Calculated properties

With r²SCAN, we obtain for AlN (space group P63mc) doped with 1.3×10²¹ cm⁻³ P (2.78% of the N sublattice) (periodically repeated neutral dopants, lattice constants fixed at the undoped r2SCAN values, no SOC) (remark: not checked against measurements; the valence band edge is ill-defined) a calculated mean energy of the P p in-gap level relative to the valence band maximum of 0.51 eV, a calculated lower edge of the P p gap level relative to the VBM of 0.17 eV, a calculated top of the P p level in the gap, above the valence band edge of 0.76 eV, an in-gap P p-level filling of 100 % and a P share of the in-gap P p level of 36 %.